First-principles data

gas-phase ligand-exchange reaction Ti(CH3)Cl3 + AlH3 → TiHCl3 + AlH2(CH3)
functional: ωB97X-D3(BJ)
d(Ti-C) for the reacting bond of reactant 1: 2.01 Å
Mayer bond index for the Ti-C bond that reacts in the first reactant: 1.20
Hirshfeld charge of Ti in the first reactant: 0.45 e
length of the reacting Al–H bond in the second reactant: 1.59 Å
MBO of the reacting Al–H bond in reactant 2: 0.95
q(Al) (Hirshfeld, second reactant): 0.49 e

exit-channel complex of the gas-phase Ti(CH3)Cl3 + BH3 → TiHCl3 + BH2CH3 ligand exchange, in the singlet electronic state
functional: ωB97X-D3(BJ)
Ti-C internuclear distance for the bond broken in going from reactants to products: 3.69 Å
Mayer bond order of the Ti–C bond broken in the reaction: 0.00
B-H internuclear distance for the bond broken in going from reactants to products: 1.27 Å
Mayer bond order of the B–H bond broken in the reaction: 0.64
Ti–H distance (bond formed in the reaction): 1.91 Å
titanium-hydrogen bond order from Mayer analysis for the bond that the reaction forms: 0.32

gaseous TiMe⁻, triplet, anion of: methyltitanium
functional: ωB97X-D3(BJ)
interatomic distance d(Ti-C): 2.196 Å

gaseous TiEtCl3⁻, doublet, anion of: trichloro(ethyl)titanium
functional: ωB97X-D3(BJ)
Ti–C interatomic distance (central atom to ligand): 2.095 Å
shortest center-to-ligand Ti-Cl distance: 2.304 Å
longest centre–ligand distance r_max(Ti–Cl): 2.313 Å
C-Ti-Cl bond angle (min.): 100 degrees
maximum C-Ti-Cl angle: 109 degrees
smallest chlorine–titanium–chlorine angle: 109 degrees

saddle point for gas-phase formation of Ti(SiH2CH3)Cl3 from Ti(CH3)Cl3 and SiH2 by insertion, singlet PES
functional: ωB97X-D3(BJ)
d(Ti–C) of the breaking bond: 2.03 Å
Mayer bond order of the breaking Ti–C bond: 1.13
distance between the Ti and Si atoms of the bond being made: 3.92 Å
Mayer bond order of the forming Ti-Si bond: 0.03
distance between the Si and C atoms of the bond being made: 2.84 Å
Mayer bond order of the forming Si-C bond: 0.12

gaseous TiMeCl, name: chloro(methyl)titanium
functional: ωB97X-D3(BJ)
interatomic distance d(Ti-C): 2.110 Å
interatomic distance d(Ti-Cl): 2.253 Å
C–Ti–Cl angle: 134 degrees

gaseous Ti(CH2SiMe3)Cl3
functional: PBE0-D3(BJ)
Ti-C internuclear separation (center-ligand): 1.994 Å
Ti-Cl internuclear separation (center-ligand): 2.184 Å
IAO charge on the central Ti: 1.24 e
central-atom Ti charge from Bader charge analysis: 2.01 e